Calculated properties

1. magnesium vanadium oxide Mg5VO6 (C2/m, #12), v_Mg (q = 0) defect (site 1 of 3), 36-atom supercell: GGA-PBEsol net spin moment of the cell 7 μB, largest spin moment on one atom 1.868 μB
2. CsNa2H2F (Immm), neutral F vacancy, 30-atom cell: r2SCAN+D4 net spin moment of the cell 1 μB, largest spin moment on one atom 0.024 μB
3. SrCuMnTe3 (P21/m), neutral Mn-on-Cu antisite, 24-atom cell: HISS net spin moment of the cell 22 μB, largest spin moment on one atom 4.532 μB
4. scandium indium aluminum nitride Sc3InAl2N6 (Pm, #6), Pb_Sc defect (site 2 of 3), 1 in every 12 substituted: r²SCAN net spin moment of the cell 1 μB, largest spin moment on one atom 0.181 μB
5. Zn3Al2Zr3N8 (Cm), C substituting for N (site 5 of 6), 1 in 16: r²SCAN net spin moment of the cell 1 μB, largest spin moment on one atom 0.417 μB
6. alpha-strontium metasilicate, Br_O defect (site 4 of 5), 1 in every 18 substituted: TASK net spin moment of the cell 0.995 μB, largest spin moment on one atom 0.302 μB
7. Ca2PtO4 (Cmmm), N substituting for O (4-fold site), 1 in 16: SOGGA net spin moment of the cell 1 μB, largest spin moment on one atom 0.376 μB
8. scandium cadmium indium oxide ScCd3InO6 (R3m, #160), Na_Cd defect (site 2 of 3), 1 in every 12 substituted: GGA-PBEsol (remark: doubtful: the moment doesn't fit the electron count, so bands are partly filled on this k-mesh) net spin moment of the cell 0.776 μB, largest spin moment on one atom 0.158 μB
9. AsOF (Pna21), Si substituting for As, 1 in 8: rev-vdW-DF2 net spin moment of the cell 1.002 μB, largest spin moment on one atom 0.284 μB
10. silver copper bismuth fluoride AgCu2BiF8 (I422, #97), Cr_Cu defect, 1 in every 4 substituted: r²SCAN (remark: doubtful: the moment doesn't fit the electron count, so bands are partly filled on this k-mesh) net spin moment of the cell 6.714 μB, largest spin moment on one atom 3.162 μB
11. 2H-copper aluminum oxide (P63/mmc, #194), Ru_Al defect, Ru doping level: 12.5%: PBEsol+SOC net spin moment of the cell 0.929 μB, largest spin moment on one atom 0.671 μB, largest orbital moment on one atom, in size 0.011 μB
12. hafnium zirconium vanadium sulfide Hf2Zr2VS10 (P3m1, #156), As_S defect (site 2 of 10), 1 in every 30 substituted: rVV10 (remark: doubtful: the moment doesn't fit the electron count, so bands are partly filled on this k-mesh) net spin moment of the cell 3.252 μB, largest spin moment on one atom 1.192 μB
13. Ge3Si3N8 (P-6, #174), F_i (q = 0) defect, 28-atom supercell: DFT-LDA (remark: doubtful) net spin moment of the cell 0.052 μB, largest spin moment on one atom 0.011 μB
14. Cd4SiSe6 (Cc, #9), In_Si defect, 1 in every 4 substituted: r2SCAN+D4 (remark: doubtful) net spin moment of the cell 0.290 μB, largest spin moment on one atom 0.097 μB
15. zinc-blende ZnSe (F-43m), Sc substituting for Zn, 1 in 16: SCAN+rVV10 (remark: doubtful) net spin moment of the cell 0.925 μB, largest spin moment on one atom 0.565 μB
16. cubic SrTiO3 (Pm-3m), Zr substituting for Sr, 12.5% Zr: r²SCAN (remark: doubtful: the moment doesn't fit the electron count, so bands are partly filled on this k-mesh) net spin moment of the cell 0.667 μB, largest spin moment on one atom 0.390 μB
17. scheelite-type barium tungstate (I41/a, #88), Cs_Ba defect, 1 in every 4 substituted: r²SCAN net spin moment of the cell 1 μB, largest spin moment on one atom 0.115 μB
18. Ga4TeSe3 (P21/m, #11), Se_Ga (q = 0) defect (site 1 of 4), 32-atom supercell: r2SCAN+rVV10 net spin moment of the cell 1 μB, largest spin moment on one atom 0.371 μB
19. InAlPAs (P1, #1), V_P (q = 0) defect (next to 3 Al and 1 In), 32-atom supercell: r²SCAN net spin moment of the cell 0.997 μB, largest spin moment on one atom 0.107 μB
20. RbKAuSb (P21/m), neutral Rb vacancy, 32-atom cell: MS-PBEl net spin moment of the cell 0.998 μB, largest spin moment on one atom 0.066 μB
21. Sn3Si3N8 (P-6), Bi substituting for Si, 1 in 6: DFT-LDA (remark: doubtful) net spin moment of the cell 0.311 μB, largest spin moment on one atom 0.040 μB
22. barium titanium manganese oxide Ba3Ti2MnO9 (P-3m1, #164), Mn_Ti (q = 0) defect, 45-atom supercell: r²SCAN net spin moment of the cell 12 μB, largest spin moment on one atom 2.554 μB
23. barium gallium oxide BaGa4O7 (Pmn21, #31), Zn_Ga defect (site 2 of 2), 1 in every 16 substituted: r²SCAN net spin moment of the cell 1 μB, largest spin moment on one atom 0.301 μB
24. Ba2HgO2Br2 (C2/m, #12), S_Br defect, 1 in every 8 substituted: AM05 net spin moment of the cell 0.999 μB, largest spin moment on one atom 0.417 μB
25. Sn3PS4F3 (R3, #146), H_i (q = 0) defect, 33-atom supercell: BEEF-vdW net spin moment of the cell 1 μB, largest spin moment on one atom 0.165 μB
26. AuAlS2 (P2/c), neutral Al vacancy, 32-atom cell: r²SCAN (remark: doubtful: the moment doesn't fit the electron count, so bands are partly filled on this k-mesh) net spin moment of the cell 1.744 μB, largest spin moment on one atom 0.305 μB
27. antiperovskite Ba3SnO (Pm-3m), Cl substituting for O, 1 in 8: GAM (remark: doubtful) net spin moment of the cell 0.038 μB, largest spin moment on one atom 0.001 μB
28. W2S2SeTe (P3m1), neutral S vacancy (site 3 of 4), 36-atom cell: PBEsol0 net spin moment of the cell 0.000 μB, largest spin moment on one atom 0.000 μB
29. fergusonite lutetium niobate (C2/c, #15), Mn_Nb defect, Mn doping level: 12.5%: r²SCAN net spin moment of the cell 2 μB, largest spin moment on one atom 1.619 μB
30. LiMnPO5 (P-1, #2), V_O (q = 0) defect (site 4 of 5), 32-atom supercell: GGA-PBEsol net spin moment of the cell 0.000 μB, largest spin moment on one atom 2.996 μB
31. CuZn2P2O8 (P-1, #2), Hg_Zn defect, 1 in every 4 substituted: r²SCAN net spin moment of the cell 2 μB, largest spin moment on one atom 0.705 μB
32. hexagonal La2O3 (P-3m1), Ge substituting for O (6-fold site), 1 in 18: r²SCAN net spin moment of the cell 2 μB